DFT results

formula; symmetry; system; method; remark; result; expt.
K2MnCl4Br2; I4/mmm; (101) surface, 11.3 Å film; HSE06; -; surface energy per unit area 0.05 J/m^2; -
Mn2 Sb2 Sr1; P-3m1, no. 164; Si substituting for Sb (Si_Sb), 1 in 12; r²SCAN+rVV10; doubtful: it includes the strain energy of another functional's geometry; substitution energy 1.29 eV; -
La1 Ni1 Pt4; P-31m, no. 162; Ga substituting for Pt (Ga_Pt) (6-fold site), 1 in 24; r²SCAN+SOC; doubtful: it includes the strain energy of another functional's geometry; substitution energy -0.43 eV; -
Al1 As3 B1 Ga1; Cm, no. 8; (010) slab, 9.4 Å film; GGA-PBEsol; -; calculated smallest direct gap 0.922 eV; -
Bi1 Te1 Y2; R-3m, no. 166; (11-20) slab, 6.6 Å film; SG4; doubtful: it includes the strain energy of another functional's geometry; surface energy per unit area 0.96 J/m^2; -
Al2 As7 Ga4 In1; R3m, no. 160; neutral Al-on-Ga antisite (Al_Ga) (site 4 of 4), 42-atom cell; r²SCAN; -; "calculated width of the largest electronic gap close to E_F 0.762 eV; calculated HOMO-LUMO gap 0.762 eV"; -
Al3 Fe1 Si2 Ti3; P-62m, no. 189; -; MACE-MPA-0 (machine-learned potential); -; bulk modulus 140 GPa; -
Hg2 S4 Se1 Zn3; Cm, no. 8; (010) slab, 7.9 Å film; r²SCAN; -; ionisation energy 6.08 eV; -
As1 Sn3 Te2; I4/mmm, no. 139; (110) slab, 12.1 Å film; r²SCAN-L; doubtful: it includes the strain energy of another functional's geometry; surface energy per unit area 0.15 J/m^2; -
xifengite (Fe5Si3); -; -; SCAN+rVV10; -; "electronic density of states near the Fermi level (within about 0.4 eV) 0.692 states/eV per atom; spin polarization ratio near the Fermi energy -60.92 %; maximum local spin moment 2.290 μB"; ordered moment 1.55 μB (Mn5Si3 type, for Fe, other of two inequivalent Fe sites)
Cu3SbSe4; I-42m; Sc substituting for Sb, 1 in 4; r²SCAN; -; substitution energy -3.44 eV; -
Br4 Cs2 Mg1; I4/mmm, no. 139; -; MS1; -; heat of formation -1.85 eV/atom; -